First-principles data

Within r²SCAN, La2MgGa7 in P-4m2 is found to have an electron-phonon coupling strength of 0.74, a proportion of the total e-ph coupling strength λ carried by the three lowest-lying branches of 20 %, a superconducting critical temperature Tc of 3.8 K, a Tc^aniso of 4.0 K, a Tc^McMillan of 4.1 K and an Allen–Dynes Tc of 4.2 K.
HfTi7N8 in Fm-3m was studied in r²SCAN, where its electron-phonon coupling strength equals 0.81, its proportion of the total e-ph coupling strength λ carried by the three lowest-lying branches equals 8 %, its superconducting critical temperature Tc equals 13 K, its Tc^aniso equals 13 K, its Tc^McMillan equals 14 K and its Allen–Dynes Tc equals 14 K.